thermal ALD of PtSi on Si-terminated PtSi(011) (axes b < a < c) from Pt(CH3)2(CO)2, then SiH3N(CH3)2 (doses: 10 Pa for 2 s then 100 Pa for 10 s, with 5 s purges) was studied in a mean-field microkinetic model on RPBE//rev-vdW-DF2 (worse than guessing on published processes) (remark: this model missed its lab check; growth from the precursor alone may be false; the model has no sink for the precursor's carbon, so any that stays limits growth; saturation is unsure, as dense layers rebuild the surface; no growth of PtSi, with solid C favoured; that may be false, as this functional puts deposition too far uphill), where its net per-cycle Pt growth at 100 °C equals 0.00 atoms/nm², its net per-cycle Si growth at 100 °C equals 0.00 atoms/nm², its net per-cycle Pt growth at 200 °C equals 0.00 atoms/nm² and its net per-cycle Si growth at 200 °C equals 0.00 atoms/nm².